Computed values

- As1 I6 Sb1 (space group R3): PBE+D3(BJ) cell length a 7.249 angstrom, c lattice constant 20.16 angstrom, density 5.204 g/cc, ⟨d_NN⟩ 2.889 angstrom, mean layer spacing 6.718 angstrom
- zirconium titanium indium carbide (ZrTiInC) (space group P6̄m2), vanadium replacing Ti, 12.5% V doping: PBEsol cell length a 3.216 angstrom, c lattice constant 14.44 angstrom, mean distance between the dopant and its 3 nearest neighbours 2.064 angstrom, relative change in volume per atom -0.751 %